Crystal, Symmetry, Case, Method, Result
PbGe4Si3, I-42m, -, hybrid DFT (HSE06), computed band gap 0.51 eV
InSbTe, "Pnma, orthorhombic", "temperature: 600, bands: hse06, carriers: electrons, doping: 19", "AMSET without the carriers' screening of phonons (r²SCAN's bands fitted to HSE06's, with spin-orbit coupling)", fraction of electron scattering due to polar phonons in the pure crystal at 600 K 71 %; polar optical phonon scattering rate of electrons in the pure crystal at 600 K 48.7 per ps; electrical conductivity at an electron concentration of 10¹⁹ cm⁻³ and 600 K (AMSET) 130 S/cm; Seebeck coefficient calculated with AMSET at 600 K and an electron concentration of 10¹⁹ cm⁻³ -284 μV K⁻¹
MgMnTeO6, P42nm, -, hybrid DFT (HSE06), net magnetic moment μ 0.33 Bohr magnetons per atom
Al₈Si, "I4/mmm, tetragonal", -, DFT (r2SCAN), volume 15.6 Å³ per atom
Bi₄La₂O₉, "C2, monoclinic", -, DFT (r2SCAN), shear modulus 30 GPa; Young's modulus 81 GPa
TcMo₄SiB₂, "Amm2, orthorhombic", -, r²SCAN with the coupling to phonons, "r2SCAN electronic specific heat coefficient γ, including any spin-orbit correction 17.84 mJ/(mol K²)"
BeSiO3, Cc, -, DFT (r2SCAN), formation energy per atom -2.92 eV per atom
PrNa₂IO₆, "P2₁/c, monoclinic", -, Boltzmann equation in the hybrid HSE06, "coherence fraction κ_C/κ_L at 300 K (HSE06, BTE) 38.83 %; lattice thermal conductivity anisotropy κ_max/κ_min at 300 K (HSE06) 1.1; HSE06 lattice thermal conductivity along the least conductive direction at 300 K 1.12 W m⁻¹ K⁻¹; average frequency-normalised phonon broadening at 300 K at the HSE06 level 5.7 %; HSE06-BTE ⟨κ_l⟩ at 300 K 1.17 W m⁻¹ K⁻¹"
In₂HgSe₄, "P4̄2m, tetragonal", -, a fit to the RPA's screening (on r²SCAN's bands), inverse range of the dielectric screening 1.18 Å⁻¹
(110) Ho₄Sb₃ surface, "I4/mmm, tetragonal", -, DFT (PBEsol), γ_surf 0.82 J/m²
NbTiKO₅, "Pnma, orthorhombic", -, HSE06+D3, volume 14.3 Å³ per atom
In₃Mg₃Pb₃Na₂KSe₁₂, "P2/m, monoclinic", -, DFT (r2SCAN), formation energy per atom -1.02 eV per atom
PdSnS, P213, "temperature: 600, bands: hse06, carriers: holes, doping: 19", perturbation theory (r²SCAN), AMSET input high-frequency relative permittivity 27.4
VRhCa₂O₆, "P2₁/c, monoclinic", -, "HSE06, on the structure from r²SCAN+U", HSE06 electronic dielectric constant 7.58
Zn₂SiAs₃, "Imm2, orthorhombic", -, "r²SCAN, from the Fermi surface", mean intraband plasma frequency 3.35 eV
ZrS₂, "P3̄m1, trigonal", -, vdW-DF-cx, net magnetic moment μ 0.00 Bohr magnetons per atom